{"compound": "hexagonal CoRu3", "space_group": "P63/mmc", "system": "(0001)-oriented surface", "method": "r²SCAN", "WF [eV]": 4.99}
{"compound": "monoclinic VO2", "space_group": "C2", "system": "(010)-oriented surface", "method": "r²SCAN", "WF [eV]": 4.97, "measured": "VO2 (P21/c): work function = 4.81 eV"}
{"compound": "6H-BaRuO3", "space_group": "P63/mmc", "system": "(10-10) surface", "method": "r²SCAN", "WF [eV]": 3.29}
{"compound": "hexagonal Pd2Si", "system": "(10-10)-oriented surface", "method": "r²SCAN", "WF [eV]": 4.68, "measured": "Pd2Si (P-62m): work function = 5.1 eV (approximate mid-value of reported values)"}
{"compound": "tetragonal Pd4Au3Ga", "space_group": "I4/mmm", "system": "(116)-oriented surface", "method": "r²SCAN", "WF [eV]": 4.99}
{"compound": "orthorhombic ZrTaNi6", "space_group": "Pmma", "system": "(011)-oriented surface, non-spin-polarized", "method": "r²SCAN", "WF [eV]": 4.78}
{"compound": "Hf4PdAu", "space_group": "P4/mmm", "system": "(001) surface", "method": "r²SCAN", "WF [eV]": 4.64}
{"compound": "orthorhombic HfPdAu2", "space_group": "Pmmn", "system": "(011)-oriented surface", "method": "r²SCAN", "WF [eV]": 4.83}
{"compound": "orthorhombic LuTe3", "space_group": "Cmcm", "system": "(010)-oriented surface", "method": "optB86b-vdW", "WF [eV]": 4.91}
{"compound": "tetragonal Mg5Pd3", "space_group": "I4/mcm", "system": "(411)-oriented surface", "method": "r2SCAN+rVV10", "WF [eV]": 3.79}
{"compound": "orthorhombic Ba3MgTl", "space_group": "Cmcm", "system": "(010)-oriented surface", "method": "r2SCAN+rVV10", "WF [eV]": 2.42}
{"compound": "orthorhombic Y5Si2As2", "space_group": "Cmce", "system": "(100)-oriented surface", "method": "r²SCAN", "WF [eV]": 3.79}